orthorhombic CsBi₂CuS₄ (space group Cmc2₁, orthorhombic) by r²SCAN+rVV10 => rms vibrational amplitude of Cu in the a direction at 298 K 0.120 angstrom, u_rms(Cu) along b at 298 K 0.147 angstrom, u_rms,∥c(Cu, 298 K) 0.152 angstrom, rms vibrational amplitude of S in the a direction at 298 K 0.109 angstrom, u_rms(S) along b at 298 K 0.119 angstrom, u_rms,∥c(S, 298 K) 0.137 angstrom
AgB3O5 (space group Pna21) by r2SCAN => rms vibrational amplitude of O in the a direction at 298 K 0.071 angstrom, u_rms(O) along b at 298 K 0.069 angstrom, u_rms,∥c(O, 298 K) 0.086 angstrom